- elementary step N2H4* ⟶ NH2NH* + H* on a Ru(0001) surface precovered with trimethylenemethane, C(CH2)3, at 2.0 nm⁻², 1.02 nm² cell, tmm: trimethylenemethane: rev-vdW-DF2 length of the breaking N-H bond in the transition state 1.50 Å, imaginary frequency of the transition state (magnitude, rigid slab) 1228 1/cm, net atomic Bader charges summed over the adsorbate in the transition state -0.20 e, zero-point vibrational energy correction to the forward reaction barrier -0.24 eV
- the reaction N2H4* → NH2NH* + H* on Rh(111) precovered with 3.0 PF3 per nm², 1.01 nm² cell: rev-vdW-DF2 length of the breaking N-H bond in the transition state 1.59 Å, imaginary frequency of the transition state (magnitude, rigid slab) 811 1/cm, net atomic Bader charges summed over the adsorbate in the transition state 0.06 e, zero-point vibrational energy correction to the forward reaction barrier -0.24 eV
- the reaction NH3* → NH2* + H* on Ir(211) precovered with 9.1 NH per nm², 1.09 nm² cell: rev-vdW-DF2 length of the breaking N-H bond in the transition state 1.75 Å, imaginary frequency of the transition state (magnitude, rigid slab) 329 1/cm, net atomic Bader charges summed over the adsorbate in the transition state -0.13 e, zero-point vibrational energy correction to the forward reaction barrier -0.20 eV